{"compound": "Ge at the Rh(111)/TiN(111) coincidence interface with N-terminated TiN", "system": "solute at the most compressed of the Rh sites, 1.00 nm² of interface per solute, matching 16:13 surface unit cells, rotated 13.9°, TiN at -0.4% and -0.4% strain", "method": "DFT (r2SCAN)", "remark": "not checked against measurements; an idealized interface, with no sites tried inside the TiN", "solute segregation energy, referenced to a substitutional site in bulk Rh (negative values favour segregation) [eV]": -0.03}
{"compound": "Zr at the fcc Rh Σ9 (221)[1-10] symmetric tilt GB", "system": "0.87 nm² per solute atom", "method": "DFT (r2SCAN)", "remark": "this method missed its lab check", "segregation energy at the most stable site, relative to a substitutional site in bulk Rh (negative = favorable segregation) [eV]": -0.41}
{"compound": "ruthenium segregated at the Rh(111)∥Ti(0001) coincidence interface", "system": "areal solute density 1/1.00 nm⁻², commensurate 16:13 surface cells, θ = 13.9°, ε(Ti) = 1.6%, 1.6%", "method": "RPBE", "remark": "not checked against measurements; an idealized interface, with no sites tried inside the Ti; a lower structure may exist", "segregation energy at the most stable site, relative to a substitutional site in bulk Rh (negative = favorable segregation) [eV]": 0.11}
{"compound": "cobalt at the coincidence interface joining Rh(111) to bcc Ta(110)", "system": "solute on the most open Rh site, 0.75 nm² per solute atom, 6:5 surface-cell match, 19.5° rotation, Ta strain -0.4% and -2.4%", "method": "DFT (r2SCAN)", "remark": "not checked against measurements; an idealized interface, with no sites tried inside the Ta", "solute segregation energy, referenced to a substitutional site in bulk Rh (negative values favour segregation) [eV]": 0.29}
{"compound": "Zn at the coincidence interface of Rh(111) with Al-terminated α-Al2O3(0001)", "system": "one solute atom per 0.75 nm², matched at 3:1 surface cells, rotated by 30°, Al2O3 strained by -2.2% and -2.2%", "method": "RPBE", "remark": "not checked against measurements; an idealized interface, with no sites tried inside the Al2O3; the cell's two interfaces act on each other across the thin layer", "segregation energy at the most stable site, relative to a substitutional site in bulk Rh (negative = favorable segregation) [eV]": -0.25}
{"compound": "interfacial Ni in the Rh(111)/two-layer graphene coincidence supercell", "system": "one solute atom in 0.81 nm², cells matched 13:16 at the surfaces, in-plane twist 13.9°, graphene strains -1.6% and -1.6%", "method": "RPBE+D4", "remark": "not checked against measurements; an idealized interface, with no sites tried inside the graphene; its dispersion energy is unsure; its electronic state is unsure", "segregation energy at the most stable site, relative to a substitutional site in bulk Rh (negative = favorable segregation) [eV]": -0.06}
{"compound": "Cu at the coincidence interface of Rh(111) with N-terminated WC-type TaN(0001)", "system": "one solute atom per 1.00 nm², matched at 16:13 surface cells, rotated by 13.9°, TaN strained by 1.5% and 1.5%", "method": "DFT (r2SCAN)", "remark": "not checked against measurements; an idealized interface, with no sites tried inside the TaN", "segregation energy at the most stable site, relative to a substitutional site in bulk Rh (negative = favorable segregation) [eV]": -0.55}